First-principles data

When cubic Yb-Be compound YbBe13 (Fm-3c) is calculated with r2SCAN, the average Bader volume per Yb atom is 14.7 Å3 and the average Bader volume per Be atom is 9.0 Å3.
We ran r2SCAN+U on CsAcMo2O7 (P4/mmm) and found that its average Bader volume per Cs atom is 34.3 Å3, its average Bader volume per Ac atom is 19.0 Å3, its average Bader volume per Mo atom is 9.8 Å3 and its average Bader volume per O atom is 14.0 Å3.
We ran r2SCAN on ScPd2In4 (P4/mmm) and found that its average Bader volume per Sc atom is 11.8 Å3, its average Bader volume per Pd atom is 22.0 Å3 and its average Bader volume per In atom is 21.8 Å3.
When monoclinic hafnium tantalum aluminum carbide Hf4Ta2Al3C3 (C2/c) is calculated with r2SCAN, the average Bader volume per Hf atom is 13.9 Å3, the average Bader volume per Ta atom is 15.6 Å3, the average Bader volume per Al atom is 21.1 Å3 and the average Bader volume per C atom is 12.6 Å3.